First-principles data

Ti<sub>2</sub>HfCN<sub>2</sub> in P-3m1, no. 164, neutral missing Hf atom, 24 atoms per supercell, pure elements as reference / DFT-LDA / formation energy E<sub>f</sub>: 4.1 eV
chalcopyrite CuGaTe2 in I-42d, (110) surface, 8.5 Å film / DFT (PBEsol) / surface energy per unit area: 0.4 J m⁻²
BaSrF<sub>2</sub>I<sub>2</sub> in P2<sub>1</sub>/m, no. 11 / SevenNet-0 (machine-learned potential) / softest optical mode frequency at q = 0 (negative if unstable): 20.06 1/cm
Nb2MoCN2 in #187, indium at the molybdenum position (In_Mo), 1 in every 4 substituted / DFT (r2SCAN) / cell length a: 2.982 angstrom / c: 8.587 angstrom / mean distance between the dopant and its 6 nearest neighbours: 2.298 angstrom / relative variation of the volume per atom: 2.132 %